Formula, Space group, Case, Theory, Remark, Result
HfZrSe4, P-3m1, "neutral Cu interstitial, 24-atom cell", PBE+D3(BJ), -, max. displacement of host atoms 0.031 angstrom
antifluorite sodium sulfide (111), "Fm-3m, No. 225", slab thickness = 3.8 Å, HSE03, -, computed electronic band gap 2.95 eV
In4AlGaN6, Cm, -, r2SCAN+D3(BJ)-ATM, -, longitudinal acoustic velocity (polycrystalline average) 6.316 km/s; transverse wave speed cT in a polycrystalline solid 3.342 km/s; Debye characteristic temperature from elastic data 464.0 K
SnGe, "Imm2, No. 44", -, MACE-MPA-0 (machine-learned potential), -, V/N 29.2 Å³ per atom
MnFePtNi, P4mm, -, MACE-MPA-0 (machine-learned potential), -, ΔHf -0.14 eV/atom
HfSiC2, P3m1, "(11-20) surface, 6.7 Å film", HSE03, -, electron affinity (EA) 2.63 eV
Co3Ge2, P-6m2, "(11-20) surface, 3.9 Å film", SevenNet-l3i5 (machine-learned potential), -, surface energy per unit area 1.36 J m⁻²
Ge4S2SeTe, "Pm, No. 6", "nanosheet, 1L", HSE06@PBE, doubtful, ionisation energy 4.19 eV